First-principles data

[HSE] missing O atom with 2 H atoms added, near the boundary of amorphous Al2O3 on amorphous InGa3Zn2O8, d_int = 0.7 Å (in a-Al2O3, from interface #1) (remark: one site in one model; a lower structure may be missing; the passivant doesn't stay bonded at the defect; includes a wider rearrangement of the stack; an unsure charge correction; not checked against measurements): binding energy (positive if bound) relative to 2 separate atoms of interstitial H 4.1 Å into the amorphous Al2O3 (Fermi level at the VBM of amorphous InGa3Zn2O8) = 0.67 eV, binding energy (positive if bound) relative to 2 separate atoms of interstitial H 4.1 Å into the amorphous Al2O3 (Fermi level at the CBM of amorphous InGa3Zn2O8) = 0.67 eV